First-principles data

compound, symmetry, system, experiment, functional, remark, ΔH_f [eV atom⁻¹]
ordered HgSe₀.₈Te₀.₂, I-4m2, -, -, DFT (LDA), -, -0.18
PtAgRh₃, R3m, -, -, DFT (LDA), -, 0.10
ordered Sc₀.₅Ga₀.₅N, R-3m, -, -, DFT-PBE, -, -0.92
MgLaLuS₄, I4mm, -, -, MACE-MPA-0 (machine-learned potential), -, -1.62
ThSi, P6₃/mmc, initial structure: wurtzite, ThSi (Pnma): formation enthalpy -126 kJ/mol (298 K), DFT-r2SCAN, -, -0.29
GaGeSbTe4, I-4m2, -, -, PET-OMAD-S (machine-learned potential), -, -0.03
ordered Ga₀.₅Al₀.₅P₀.₅Sb₀.₅, P3m1, -, -, rVV10, -, -0.22
PtCu2Al3, Fmm2, -, -, PET-OMat-S (machine-learned potential), -, -0.33
ordered Mg₀.₅Hg₀.₅Te, R3m, -, -, BLYP, -, -0.65
AgCuAl, C2/m, -, -, PET-OMAD-S (machine-learned potential), -, -0.09
FeCoB₂, Pmn2₁, -, -, PET-OMat-S (machine-learned potential), -, -0.36
Sc₂BAl₃N₆, Cm, -, -, optB88-vdW, doubtful: it includes the strain energy of another functional's geometry, -1.67
Hf₄TiCN₄, R3m, -, -, DFT-PBE, doubtful: it includes the strain energy of another functional's geometry, -1.56
Sc₂AgCu, P4mm, -, -, DFT-PBE, doubtful: it includes the strain energy of another functional's geometry, -0.15
ordered Zr₀.₅Hf₀.₅O₂, P-4m2, -, -, DFT (LDA), -, -3.88
HfGeSi4N8, Pm, -, -, r2SCAN+rVV10, doubtful: it includes the strain energy of another functional's geometry, -1.11
Rb4MnBi2, C2221, -, -, DFT-PBE, -, -0.12
ordered AlP₀.₅As₀.₅, R3m, -, -, PBE+D3, doubtful: it includes the strain energy of another functional's geometry, -0.55
Sr₂MnSi₂O₈, P4bm, -, -, PBE+U, -, -2.97
SrPd₂AsP, I4mm, -, -, DFT-PBEsol, -, -0.84
TiPdSi₂, Pmmm, -, -, DFT-PBEsol, -, -0.61
Pd4GeTi, P-6m2, -, -, DFT-PBE, doubtful: it includes the strain energy of another functional's geometry, -0.41
AlGaO₃, R-3, -, -, MACE-MPA-0 (machine-learned potential), -, -2.58
PbSi₃C₄, Pmm2, -, -, PET-MAD-S 1.6 (machine-learned potential), -, 0.24